Simulation summary

Within r2SCAN+rVV10, (0001)-oriented wurtzite Al<sub>0.67</sub>Sc<sub>0.33</sub>N sandwiched between bottom Pt(111) and top Au(111) in short circuit (8 cation planes thick, ordered alloy with zigzag chains of the rarer cation, fcc Pt and fcc Au strained to fit the film, abrupt single-domain model, polarized toward the top interface, planes counted from the interface that the polarization points away from) (remark: not checked against measurements) is found to have a mean cation Bader charge in cation plane 1 of 2.24 e, a mean cation Bader charge in cation plane 2 of 2.24 e, a mean cation Bader charge in cation plane 3 of 2.24 e, a mean cation Bader charge in cation plane 4 of 2.24 e, a mean cation Bader charge in cation plane 5 of 2.24 e and a mean cation Bader charge in cation plane 6 of 2.24 e. Within r2SCAN+rVV10, a shorted capacitor of wurtzite Al0.67Sc0.33N (0001) between Ru(0001) electrodes (8 cation planes thick, ordered alloy with zigzag chains of the rarer cation, hcp Ru strained to fit the film, abrupt single-domain model, with 2/3 N added for each outermost cation at its top interface, polarized toward the top interface, planes counted from the interface that the polarization points away from) (remark: not checked against measurements) is found to have a mean cation Bader charge in cation plane 1 of 2.20 e, a mean cation Bader charge in cation plane 2 of 2.23 e, a mean cation Bader charge in cation plane 3 of 2.23 e, a mean cation Bader charge in cation plane 4 of 2.23 e, a mean cation Bader charge in cation plane 5 of 2.23 e and a mean cation Bader charge in cation plane 6 of 2.22 e. Within r2SCAN+rVV10, a metal-ferroelectric-metal stack of (001)-oriented P4mm PbZr<sub>0.5</sub>Ti<sub>0.5</sub>O<sub>3</sub> and Rh(001) electrodes at zero bias (17 cation planes thick, ending in PbO, ordered alloy, fcc Rh strained to fit the film, single domain, planes counted from the interface that the polarization points away from) (remark: not checked against measurements; the electrode is strained by up to 6.0%; an interface reacted) is found to have a mean cation Bader charge in cation plane 1 of 1.29 e, a mean cation Bader charge in cation plane 2 of 2.43 e, a mean cation Bader charge in cation plane 3 of 1.39 e, a mean cation Bader charge in cation plane 4 of 2.45 e, a mean cation Bader charge in cation plane 5 of 1.40 e and a mean cation Bader charge in cation plane 6 of 2.45 e. a shorted capacitor of wurtzite Ga0.67Sc0.33N (0001) between Al-ended NiAl(001) electrodes (8 cation planes thick, ordered alloy with zigzag chains of the rarer cation, CsCl-type NiAl strained to fit the film, abrupt single-domain model, planes counted from the interface that the polarization points away from) was studied in r2SCAN+rVV10 (remark: not checked against measurements), where its mean cation Bader charge in cation plane 1 equals 1.67 e, its mean cation Bader charge in cation plane 2 equals 1.69 e, its mean cation Bader charge in cation plane 3 equals 1.69 e, its mean cation Bader charge in cation plane 4 equals 1.70 e, its mean cation Bader charge in cation plane 5 equals 1.70 e and its mean cation Bader charge in cation plane 6 equals 1.69 e. Within r2SCAN+rVV10, a polar Pca2_1 Hf<sub>0.5</sub>Zr<sub>0.5</sub>O<sub>2</sub>(001) slab between the Ti faces of two TiN(111) electrodes shorted together (8 cation planes thick, ordered alloy, rock-salt TiN strained to fit the film, abrupt single-domain model, polarization counted from cubic fluorite, with Hf in place of all the outermost cations at its top interface, polarized away from the top interface, planes counted from the interface that the polarization points away from) (remark: not checked against measurements; the film became distorted at an interface) is found to have a mean cation Bader charge in cation plane 1 of 2.19 e, a mean cation Bader charge in cation plane 2 of 2.67 e, a mean cation Bader charge in cation plane 3 of 2.67 e, a mean cation Bader charge in cation plane 4 of 2.67 e, a mean cation Bader charge in cation plane 5 of 2.67 e and a mean cation Bader charge in cation plane 6 of 2.63 e. Within r2SCAN+rVV10, the W/o-Hf<sub>0.5</sub>Zr<sub>0.5</sub>O<sub>2</sub>/W stack in short circuit ((001)-oriented Pca2_1 film, (110)-oriented metal) (8 cation planes thick, ordered alloy, bcc W strained to fit the film, abrupt single-domain model, polarization counted from cubic fluorite, polarized from bottom to top, one added H atom between cation planes 7 and 8 from the bottom, one per 79 Å², neutral cell, planes counted from the interface the polarization points away from) (remark: not checked against measurements) is found to have a mean cation Bader charge in cation plane 1 of 2.44 e, a mean cation Bader charge in cation plane 2 of 2.67 e, a mean cation Bader charge in cation plane 3 of 2.67 e, a mean cation Bader charge in cation plane 4 of 2.67 e, a mean cation Bader charge in cation plane 5 of 2.67 e and a mean cation Bader charge in cation plane 6 of 2.67 e.